Calculated properties

bond-breaking step that turns adsorbed C2H4 into adsorbed CH2CH plus hydrogen adatom on Al/Ru-terminated RuAl(110) / harmonic transition-state theory on RPBE//rev-vdW-DF2 / log10 of the forward rate constant in s⁻¹ (200 °C): 10.7 / log10 of the forward rate constant in s⁻¹ (300 °C): 11.1 / log10 of the forward rate constant in s⁻¹ (400 °C): 11.4 / log10 of the backward rate constant in s⁻¹ (300 °C, per site at unit coverages): 9.2 / log10 of the reaction probability per collision from the gas (300 °C): -0.4
clean Cu(100), ordered monolayer of the phosphonic acid C11H23O3P (R-PO(OH)2 → RPO3H* + ½ H2, R = undec-10-enyl) / optB88-vdW on rev-vdW-DF2 geometries (remark: not checked against measurements; a small difference, which magnifies errors) / reaction energy per added molecule (on going from 3.94 to 4.51 per nm², negative if favourable): -3.7 eV
α-Al2O3 (space group R-3c), interstitial Al, net spin 1 μB at charge 0 and 0 μB at charge -1, in a metastable form at charge 0 / DD-r2SCAN (remark: such values missed their lab check) / relaxation energy (charge 0, from the geometry of charge -1): 1.45 eV / Huang Rhys factor (charge 0, from the geometry of charge -1): 23 / effective phonon energy (charge 0, along the 0/-1 configuration coordinate): 54 meV / relaxation energy (charge -1, from the geometry of charge 0): 1.69 eV / Huang Rhys factor (charge -1, from the geometry of charge 0): 26 / effective phonon energy (charge -1, along the 0/-1 configuration coordinate): 58 meV
diffusion of In along the fcc Rh Σ5 (210)[001] symmetric tilt GB / RPBE (remark: the same calculation in r2SCAN missed its lab check) / migration barrier of the pair of substitutional In and a vacancy on Rh sites (along [001]): 1.74 eV / migration barrier of the pair of substitutional In and a vacancy on Rh sites (along [1-20]): 1.98 eV / migration barrier of the In interstitial or interstitialcy (along [001]): 1.46 eV / migration barrier of the In interstitial or interstitialcy (along [1-20]): 1.97 eV
NF3 on C-type (bixbyite) In2O3(111) after fluorination to 3.4 bridging F per square nanometre, not dissociated, surface concentration 0.56E14 cm-2 / rev-vdW-DF2//r2SCAN+rVV10 (remark: not checked against measurements; at best metastable, as a reacted form is lower in r2SCAN+rVV10) / adsorption energy (negative if bound): -0.27 eV
Si-N scission by HO2⁻(aq) (no O-O scission in the anion, SiCN modeled as the cluster Si(CH3)2(NH2)-NHSiH3), explicit solvation by 3 further H2O, 1 mol dm⁻³ etchant, by an associative mechanism / ωB97M-V/SMD//B3LYP-D4 (remark: this method missed its lab check; the change with temperature is unreliable; ωB97M-V's Si-N barriers are far below those from measured etch rates) / Gibbs energy barrier at 80 °C (largest rise from the reactants or any minimum reached first): 89.3 kJ/mol / log10 of the Eyring rate per bond in s⁻¹ (80 °C, 1 mol/L of etchant): -0.3
(Li, Ta) co-doped layered hexagonal AlN with 8.33% Li and 8.33% Ta on the cation sites, layers held flat, fully relaxed Al40Li4Ta4N48 supercell, one special quasi-random structure / r2SCAN+rVV10 / effective coordination number of N: 4.4 / mean bond length of N: 1.953 Å
added Li atom in a-Ni60Nb40, seeded in the largest open-volume sites and relaxed, site-averaged / r²SCAN (remark: a learned potential made the glass) / Bader charge of Li (at rest): 0.80 e / Bader volume of Li (at rest): 2.6 Å³ / magnetic moment of Li (at rest): 0 μB / distance from Li to its nearest atom (at rest): 2.20 Å
hexagonal La2O3 (space group P-3m1), Ge on La's site next to Si on La's site, charge 0 / r²SCAN (remark: such values missed their lab check) / initial-state O 1s binding-energy shift from the perfect crystal (one atom 4.4 Å from the defect's centre): -0.40 eV / initial-state O 1s binding-energy shift from the perfect crystal (one atom 4.5 Å from the defect's centre): -0.35 eV / initial-state O 1s binding-energy shift from the perfect crystal (one atom 4.7 Å from the defect's centre): -0.02 eV / initial-state O 1s binding-energy shift from the perfect crystal (one atom 5.6 Å from the defect's centre): -0.36 eV
Bi-substituted β-Ga2O3 (C2/m, Bi on Ga sites, Bi/(Bi+Ga) = 4.17 at.%, 1.6×10²¹ cm⁻³), ordered array of neutral impurities, 6 nearest-neighbor O, pure host's r2SCAN lattice, local symmetry Cs, spin-orbit coupling neglected / r²SCAN (remark: not checked against measurements) / shift on doping of the lowest level into which the valence band edge splits: -0.062 eV / spectral weight of the lowest level into which the valence band edge splits: 14 % / shift on doping of the second-lowest level into which the valence band edge splits: 0.002 eV / spectral weight of the second-lowest level into which the valence band edge splits: 73 %
bimolecular gas-phase exchange NbI5 + SiH(CH3)3 → NbHI4 + SiI(CH3)3 / PW6B95-D3(BJ)//ωB97X-D3(BJ) (remark: not checked against measurements) / activation enthalpy at 298 K (from separated reactants, singlet path): 24.6 kJ/mol
β-phase Si3N4 (0001) surface with areal densities of 6.0 NH2/nm² and 6.0 NH/nm², band of the wag of NH2 bonded to Hf and Si (the 3rd highest in wavenumber of 3 such; one mode per cell) at the reacting site before the step N-HfCl3* + N2H4 → N-HfCl2(NHNH2)* + HCl (earlier: HfCl4 binds at N-H and loses Cl as HCl), 1.5 nm² surface cell / GGA-PBEsol (remark: not checked against measurements; less sure, as it couples to atoms that were held) / infrared intensity (per cell, field normal to the surface): 15 km/mol
F in the Σ7 (0001) twist grain boundary of HCP Ru, Γ = 1/1.33 atoms/nm² / r²SCAN (remark: this method missed its lab check) / segregation energy from a substitutional site in bulk Ru (negative if bound) (most stable site): -1.61 eV
Cl dopant at the O site of amorphous Ga-Zn-O with cation ratio Ga:Zn = 1:1, average over sites / DD-PBE0 + transition-state theory with r2SCAN prefactors (remark: a learned potential made the glass; not checked against measurements; a lower hop is often missed; one hop doesn't show how mobile it is) / log10 of the lowest-barrier hop's rate per second (charge +1, Cl moves to another place, at 100 °C): -7.9 / log10 of the lowest-barrier hop's rate per second (charge +1, Cl moves to another place, at 250 °C): -1.9 / log10 of the lowest-barrier hop's rate per second (charge +1, Cl moves to another place, at 400 °C): 1.5
amorphous ternary oxide containing indium and gallium in a mole ratio of 2 to 1, O atom (neighbours Ga at 1.84 Å (which has 4 O), In at 2.18 Å (6 O), In at 2.26 Å (5 O); 2.58 Å from the defect) at interstitial H (charge -1; as H on metal; nearest metals Ga at 1.6 Å, In at 2.5 Å, In at 2.8 Å, In at 3.0 Å and Ga at 3.2 Å) / LAK ΔSCF on r2SCAN geometries (remark: not checked against measurements; a learned potential made the glass; usually not the lowest form at this charge; without the cell's charged background, about 0.2 eV higher per unit of positive charge) / core-level O 1s binding-energy shift (relative to its element's mean in the defect-free film): 0.09 eV
V_O near the a-SiO2/1L-MoS2 interface, 7.3 Å from interface 2 in a-SiO2, coordinated by 2 Si / HSE06+D3(BJ) (remark: one site in one model; one charge is only metastable; this method missed its lab check) / transition level above valence band of monolayer MoS2 (+1/0): -1.11 eV / transition level below conduction band of monolayer MoS2 (+1/0): 3.23 eV / transition level above valence band of amorphous SiO2 (+1/0): 1.63 eV / transition level below conduction band of amorphous SiO2 (+1/0): 5.84 eV